Q: What does PBEsol+DMFT give for RuAgF₆ [R-3, no. 148] (-1.2% uniaxial strain along [0001])?
A: The max. long-lived d moment (PM state) is 2.682 Bohr magnetons and the max. instantaneous d moment is 2.885 Bohr magnetons.